Computed values

Calculations on cadmium silicon arsenide [No. 115] with r²SCAN+rVV10 yield a V/N of 23.7 Å^3/atom. Calculations on the (001) surface of YGe2 [I41/amd] with PBEsol yield an E$_{surf}$ of 0.79 J m⁻². Calculations on the (10$\bar{2}$) face of Rb$_2$HfO$_3$ [No. 4] with r2SCAN yield an E$_{surf}$ of 0.55 J m⁻². With HSE06, we obtain for ScWB4 [Pbam] a calculated band gap of 0.31 eV. Calculations on LiCu$_2$Sn [No. 225] with r2SCAN yield a Fermi velocity (RMS average) of 12.21 10⁵ m/s, an a-axis plasma frequency of 7.67 eV, a b-axis plasma energy ħω_p of 7.67 eV and a plasma frequency ω$_p$ along c of 7.67 eV. With r2SCAN, we obtain for Ta8W [I4/mmm] a theoretical density of 16.94 g/cm³, an E$_{hull}$ (compound itself excluded from the hull) of 12 meV per atom, an atomisation energy per atom of 7.98 eV atom⁻¹ and a DOS at the Fermi level of 1.09 per eV per atom. With r2SCAN, we obtain for ZnGaON [No. 156] (temperature: 300, grain: 20) a r2SCAN Boltzmann-transport lattice thermal conductivity κ$_l$ along the best-conducting direction at 300 K of 74.78 W/(m K), an isotopically pure average lattice thermal conductivity at 300 K (r2SCAN, BTE) of 75.96 W/(m K), a Γ$_{4ph}$/Γ$_{total}$ of heat-carrying phonons at 300 K (r2SCAN, BTE) of 7.0 %, a phonon mean free path at which the normalized cumulative κ$_L$ reaches 0.5 (BTE with r2SCAN, T = 300 K) of 371.6 nm, an a-axis lattice thermal conductivity at 300 K (r2SCAN, phonon BTE) of 74.78 W/(m K) and a BTE-calculated b-direction phonon thermal conductivity κ$_{ph}$ at 300 K in r2SCAN of 74.78 W/(m K). With r2SCAN, we obtain for SrFe$_2$S$_3$ [No. 26] a calculated band gap of 1.10 eV.